Calculated properties

According to DFT-HSE06, the (110) surface of tetragonal Pd₄Cu₅ intermetallic (space group I4/mmm, tetragonal) (17.0 Å film) has a calculated VBM–CBM gap of 0.00 eV.